Simulation summary

RbInSe [Cmcm, orthorhombic]; DFT-PBE; cell volume per atom: 33.7 Å3/atom
Fe4Co [Fmmm, orthorhombic], [010] axis strained uniaxially by -2%; DFT-PBE; cell volume per atom: 11.4 Å3/atom
TaMoS4 [P-6m2], +1.5% biaxial strain in the (0001) plane; r2SCAN+rVV10; cell volume per atom: 19.3 Å3/atom
Sn2GeSiO8 [Cmmm]; MACE-MPA-0+D3(BJ) (machine-learned potential); cell volume per atom: 10.5 Å3/atom